Calculated properties

PBE gives SiBC (P$\bar{6}$m2) an E$_{f}$ of 0.47 eV per atom.